Simulation summary

* Ba₆Pd₅ (R3̄, #148), (022̄1) surface: r²SCAN surface energy per unit area 0.46 J/m^2
* Ti₄AlC₂Cl (P6₃/mmc, #194): r²SCAN mass per unit volume 4.21 g/cm³, energy above the lowest-energy combination of other phases 96 meV per atom, cohesive energy (E_coh) 5.80 eV per atom, D(E_F) 0.58 per eV per atom